First-principles data

| Compound | Symmetry | System | Functional | Result |
|---|---|---|---|---|
| ScHf5N5 | C2/m | - | DFT (r2SCAN) | incompressibility 240 GPa |
| GeSn3 | No. 31 | - | DFT (PBEsol) | density 5.63 g/cc; energy above the lowest-energy combination of other phases 67 meV atom⁻¹; Fermi-level density of states 0.06 per eV per atom |
| MgZn4Te5 | P3m1 | (11-21) surface | r2SCAN+rVV10 | surface energy per unit area 0.45 J/m2 |
| InSc3Te6 | No. 146 | temperature: 900, bands: hse06, carriers: holes, doping: 19 | perturbation theory (r2SCAN) | electronic contribution to the dielectric constant as entered in AMSET 13.3 |
| S2TaTl | No. 187 | - | r2SCAN+rVV10 | magnetic moment per atom 0.00 Bohr magnetons per atom |
| CaCuO2 | Cmcm | - | r2SCAN+U | density 4.67 g/cc; energy above the lowest-energy combination of other phases 19 meV atom⁻¹ |
| CuSe8Ta4 | No. 216 | - | r2SCAN+rVV10 | E_f -0.81 eV per atom |
| AsCdSb3Zn | No. 14 | - | DFT (r2SCAN) | calculated E_gap 0.61 eV |
| SSi | No. 36 | - | strained cells' stresses (r2SCAN+rVV10) | longitudinal elastic constant supplied to AMSET 61 GPa |
| ZnInAlGeSb4 | I-4 | (103) surface | DFT (r2SCAN) | surface energy per unit area 0.61 J/m2 |
| CoFe3Np2 | No. 194 | - | DFT (r2SCAN) | maximum local moment m_max 3.72 μ_B; Js 0.02 T; Fermi-level spin polarization magnitude 60 %; energy by which FM order is favored over the best competing order -207 meV per magnetic atom |
| Fe8Co7Ni | P4/mmm | - | DFT (r2SCAN) | mean atomic volume 11.4 Å³ per atom |
| HfZr2TiO8 | P21 | - | hybrid DFT (HSE06) | calculated E_gap 4.07 eV |
| Nb2VO4 | P1 | - | r2SCAN+U | E_f -2.49 eV per atom |
| B5Lu3O12 | No. 53 | - | DFT (r2SCAN) | shear modulus μ 124 GPa; elastic modulus 310 GPa |
| In3Pb3Zn | No. 129 | - | DFT (r2SCAN) | calculated E_gap 0.00 eV |